DFT results

| crystal | symmetry | system | method | remark | result |
|---|---|---|---|---|---|
| loss of one H atom from adsorbed N₂H₄ to the Mo(110) surface, leaving NH₂NH* and H*, at a PF₃ precoverage of 3.6 per nm² | - | periodic surface cell of 1.12 square nanometres | RPBE//rev-vdW-DF2 | the barrier may be too high, as the path starts above the reactants' lowest state | intrinsic activation energy of the surface step, from the adsorbed reactant 0.91 eV; reverse activation energy relative to the separately adsorbed products 1.97 eV; difference in gas-referenced transition-state energy between the covered and clean surfaces (covered − clean) -0.22 eV |
| vapor-phase oxidative addition (OA) step Rh(CH₂CHCH₂)(CO) + SiHCl₃ → RhH(CH₂CHCH₂)(SiCl₃)(CO) | - | - | ωB97X-D3(BJ) | the bond is only partly broken in the product | Rh Hirshfeld charge (product) 0.20 e |
| (001)-oriented monoclinic HfO₂ between (001)-oriented TaN electrodes | - | N atom (bonded to 1 Al at 1.86 Å and 3 Ta at 2.11 to 2.34 Å; bonded to the added Al; in the electrode's outer plane) at Al on Ta's site (0.3 Å outside the electrode's outer plane) in a stack | r²SCAN | one small model of the interface; the stack has a lower, rebuilt form; includes a wider rearrangement of the stack | ground-state Bader charge of N -1.92 e |
| SiH₃Cl* → SiH₂Cl* + H* on Si-terminated C54-TiSi₂(111) with preadsorbed N(CH₃)₂ at 3.7 nm⁻² | - | periodic surface cell of 1.36 square nanometres | harmonic transition-state theory on rev-vdW-DF2 | this method missed its lab check on clean surfaces' barriers; the layer rearranges into a higher form than its reference, and a lower one may exist; no saddle, as the path falls straight to the products | log10(k_rev/s⁻¹) at 300 °C, per site at unit coverages 9.8 |
| Ru(acac)2(CO)2 adsorbed on Ru(10-11) | - | acac: acetylacetonate | rev-vdW-DF2 | - | longest intra-adsorbate Ru-O bond length 2.15 angstrom; longest intra-adsorbate C-O bond length 1.40 angstrom; longest intra-adsorbate Ru-C bond length 2.22 angstrom |
| low-cristobalite SiO₂ (101) facet terminated by single silanols at 4.9/nm² | - | C atom (in C13H17HfO; bonded to H, 2 C and Hf; one of 8 alike) of the adsorbed product of the step O-H* + Hf(MeCp)2Me(OMe) → O-Hf(MeCp)2(OMe)* + CH4, adsorbed at an areal density of 0.61/nm² | PBEsol ΔSCF on r2SCAN+rVV10 geometries | not checked against measurements; the product may have lower forms | core-level C 1s binding-energy shift (relative to C bonded to H, 2 C and Hf in gaseous Hf(MeCp)2Me(OMe), a mean over 4 such atoms) 0.30 eV |
| a-In-Zn-O (cation ratio In:Zn = 2:1) | - | Zn atom (bonded to 4 O; 3.97 Å from the defect) at an O vacancy holding one H (charge +1; as H on metal; the missing O was bonded to 3 In; nearest metals In at 2.0 Å, In at 2.3 Å, In at 2.4 Å, In at 3.1 Å and In at 3.2 Å) | HSE06 on r2SCAN geometries | such values missed their lab check; a learned potential made the glass; the structure isn't a minimum in HSE06 | ⁶⁷Zn quadrupole coupling constant (C_Q) -12.4 MHz |
| product complex of the gas-phase abstraction NbH3Cp2 + Cl → NbH2Cp2 + HCl | - | total electron spin 1/2 | PW6B95-D3(BJ)//ωB97X-D3(BJ) | not checked against measurements | H(298 K) − ΣH(free reactants, 298 K) -207.3 kJ mol⁻¹ |
| beta-Ga2O3 | C2/m | N on O's site next to Zr on Ga's site, charge 0, on the O site with 4 Ga at 1.87 to 2.07 Å and the Ga site with 6 O at 1.94 to 2.07 Å, atom: Ga with 5 O at 1.93 to 2.25 Å and 1 N at 1.95 Å, 2.0 Å from the defect | r2SCAN ΔSCF | such values missed their lab check, which had only other elements | Ga 2p core-level shift relative to the same site in the perfect crystal -0.31 eV; Ga 2p core-level binding energy shift relative to the average over Ga sites in the perfect crystal -0.36 eV; initial-state term of ΔEB(Ga 2p) (defective minus perfect crystal, same site) -0.17 eV; final-state contribution to the Ga 2p core-level shift relative to the same site in the perfect crystal -0.14 eV |
| monoclinic ZrO₂ | P2₁/c, no. 14 | defect pair of Cl replacing O and Nb replacing Zr (ClO–NbZr), charge -1, spin 1/2, on the O site with 3 Zr at a mean 2.09 Å, about C1 symmetry, nucleus: Zr with 7 O at 2.11 to 2.31 Å, 3.02 Å from the atom with the most spin | r2SCAN on HSE06 geometries | hardly checked against measurements for such a metal; the isotropic part lacks core polarization; in a test radical the isotropic part was over 25% off the all-electron value | axial hyperfine parameter b of ⁹¹Zr (defined by A∥ = a + 2b) 1.63 MHz |
| amorphous phase of In-Ga-Zn-O with 3:1:1 cation stoichiometry | - | O atom (bonded to 3 In at 2.06 to 2.18 Å), defect-free quenched configuration #5 | LAK on r2SCAN geometries | such values missed their lab check; a learned potential made the glass | NQCC C_Q for ¹⁷O 2.90 MHz |
| GaN(0001) with a mixed termination of 75% Ga–NH₂ and 25% Ga–NH₃, after Br replaces 2.9 × 10¹⁴ NH₂ per cm² | - | in-plane supercell area: 1.05 nm2 | RPBE//r2SCAN+rVV10 | a rebuilt layer, which a real surface needn't reach; the polar slab has an unscreened field | change in the vacuum level from the unmodified surface, with potentials aligned deep in the slab 1.19 eV |
| AlH(CH₃)₂* → Al(CH₃)₂* + H* on Al-terminated RuAl(100) with 2.5 EtCp nm⁻² preadsorbed | - | periodic surface cell of 1.61 square nanometres | harmonic transition-state theory on r2SCAN+rVV10//rev-vdW-DF2 | the same calculation in rev-vdW-DF2 missed its lab check on clean surfaces' barriers; the layer rearranges into a higher form than its reference, and a lower one may exist; the search may have missed a lower arrangement of the layer | decadic logarithm of the forward rate coefficient in s⁻¹ at 200 °C -3.5; decadic logarithm of the forward rate coefficient in s⁻¹ at 300 °C -0.6; decadic logarithm of the forward rate coefficient in s⁻¹ at 400 °C 1.5; log10 of the probability of reaction per impinging gas molecule at 300 °C, provided the layer does not block it -7.1 |
| amorphous InGaZnO4 of low density (4.75 g/cm³) | - | O atom (neighbours Zn at 2.03 Å (which has 4 O), In at 2.06 Å (3 O), In at 2.08 Å (5 O); 5.52 Å from the defect) at an O vacancy holding one H (charge 0; as H on metal; the missing O was bonded to 1 In, 1 Ga and 1 Zn; nearest metals In at 2.1 Å, Zn at 2.1 Å, Ga at 3.0 Å, Ga at 3.5 Å and Zn at 3.7 Å) | r²SCAN | not checked against measurements; a learned potential made the glass; this form is never the stable one in HSE06 | oxygen-17 isotropic hyperfine coupling (HFC) -65.0 MHz; smallest-magnitude principal value of the ¹⁷O hyperfine tensor -43.0 MHz; ¹⁷O hyperfine principal value (intermediate in magnitude) -43.0 MHz; ¹⁷O hyperfine coupling Azz (largest-magnitude principal value) -109 MHz |
| bare Si0.5Ge0.5(100), with buckled dimers (p(2×2)) | - | F atom (in BF2; bonded to B; one of 2 alike) of reacted BF3 (split into BF2 (on Ge) and F (on Si)), coverage 0.82 per nm² | r2SCAN ΔSCF on r2SCAN+rVV10 geometries | its lab check passed, but had no case like this; one random arrangement of the alloy; other products may be lower | F 1s BE (vs. E_vac of the adsorbate-free surface, one-point calibration to experiment) 692.10 eV |
| initially bare amorphous Al2O3, after replacing 0.9 O per nm² by 2 Br each | - | reaction O(surface) + 2 HBr(g) → 2 Br(surface) + H2O(g), 1.11 nm² cell | r2SCAN+rVV10 | not checked against measurements; a rebuilt layer, which a real surface needn't reach; one patch of a glass that a learned potential made | mean ΔE_rxn from zero up to this coverage -2.15 eV |